First-principles data

| Crystal | Space group | System | Theory | Remark | Hole effective mass (harmonic mean over directions) [m0] |
|---|---|---|---|---|---|
| CdMnS2 | Cm | +2.4% uniaxial strain along [100] | DFT-r2SCAN | doubtful | 0.596 |
| NbReS4 | - | freestanding sheet | DFT-PBE | - | 2.318 |
| CdMg4S4Te | R3m | - | DFT-PBE | - | 0.338 |
| ScInN2 | P3m1 | - | mBJ | doubtful | 1.427 |